{"formula": "Au4AgPt", "sg": "#36", "xc": "r2SCAN", "density of states at the Fermi level with spin-orbit coupling [per eV per atom]": 0.36}
{"formula": "PaOsPO", "sg": "P4/nmm", "xc": "r2SCAN", "density of states at the Fermi level with spin-orbit coupling [per eV per atom]": 0.08}
{"formula": "InAg6Sb", "sg": "#123", "xc": "r2SCAN", "density of states at the Fermi level with spin-orbit coupling [per eV per atom]": 0.26}
{"formula": "SrIrIn3", "sg": "Imma", "xc": "r2SCAN", "density of states at the Fermi level with spin-orbit coupling [per eV per atom]": 0.25}
{"formula": "AlTi5Sb3", "sg": "#193", "xc": "r2SCAN", "density of states at the Fermi level with spin-orbit coupling [per eV per atom]": 0.57}
{"formula": "SnCr2RbO8", "sg": "#12", "xc": "r2SCAN+U", "density of states at the Fermi level with spin-orbit coupling [per eV per atom]": 0.24}
{"formula": "VW2MnB4", "sg": "Pmm2", "xc": "r2SCAN", "density of states at the Fermi level with spin-orbit coupling [per eV per atom]": 0.33, "atomisation energy per atom including spin-orbit effects [eV/atom]": 6.52}
{"formula": "Zn3AuY", "sg": "#63", "xc": "r2SCAN", "density of states at the Fermi level with spin-orbit coupling [per eV per atom]": 0.43}
{"formula": "HfTe3", "sg": "#63", "xc": "r2SCAN+rVV10", "density of states at the Fermi level with spin-orbit coupling [per eV per atom]": 0.29}
{"formula": "Pt2LaAs2", "sg": "#129", "xc": "r2SCAN", "density of states at the Fermi level with spin-orbit coupling [per eV per atom]": 0.28}
{"formula": "PtCrMo2N", "sg": "#123", "xc": "r2SCAN", "density of states at the Fermi level with spin-orbit coupling [per eV per atom]": 0.75}
{"formula": "Co2PaSiC", "sg": "#63", "xc": "r2SCAN", "density of states at the Fermi level with spin-orbit coupling [per eV per atom]": 0.63}
{"formula": "Co2Hf3Sc", "sg": "#26", "xc": "r2SCAN", "density of states at the Fermi level with spin-orbit coupling [per eV per atom]": 0.78, "atomisation energy per atom including spin-orbit effects [eV/atom]": 5.44}
{"formula": "SnRh6Mn", "sg": "#123", "xc": "r2SCAN", "density of states at the Fermi level with spin-orbit coupling [per eV per atom]": 0.86}
{"formula": "NiAcH4", "sg": "#11", "xc": "r2SCAN", "density of states at the Fermi level with spin-orbit coupling [per eV per atom]": 0.13}
{"formula": "Ti2TaAl3", "sg": "Cmmm", "xc": "r2SCAN", "density of states at the Fermi level with spin-orbit coupling [per eV per atom]": 0.59, "atomisation energy per atom including spin-orbit effects [eV/atom]": 4.99}
{"formula": "NbTa14Hf", "sg": "#65", "xc": "r2SCAN", "density of states at the Fermi level with spin-orbit coupling [per eV per atom]": 1.33, "atomisation energy per atom including spin-orbit effects [eV/atom]": 7.32}
{"formula": "Au8Ag2Ge", "sg": "#123", "xc": "r2SCAN", "density of states at the Fermi level with spin-orbit coupling [per eV per atom]": 0.30}
{"formula": "BiRa6Br8", "sg": "#148", "xc": "r2SCAN+rVV10", "density of states at the Fermi level with spin-orbit coupling [per eV per atom]": 0.37}
{"formula": "ZnAu2Pd6", "sg": "#12", "xc": "r2SCAN", "density of states at the Fermi level with spin-orbit coupling [per eV per atom]": 0.75}
{"formula": "IrRh4Ni3", "sg": "#12", "xc": "r2SCAN", "density of states at the Fermi level with spin-orbit coupling [per eV per atom]": 1.14, "atomisation energy per atom including spin-orbit effects [eV/atom]": 5.11}
{"formula": "half-Heusler PbAuSc", "xc": "r2SCAN", "density of states at the Fermi level with spin-orbit coupling [per eV per atom]": 0.03}
{"formula": "In4Au3Ba2Ge", "sg": "#115", "xc": "r2SCAN", "density of states at the Fermi level with spin-orbit coupling [per eV per atom]": 0.53}
{"formula": "HfZrFeRh", "sg": "F-43m", "xc": "r2SCAN", "density of states at the Fermi level with spin-orbit coupling [per eV per atom]": 0.42, "atomisation energy per atom including spin-orbit effects [eV/atom]": 5.85}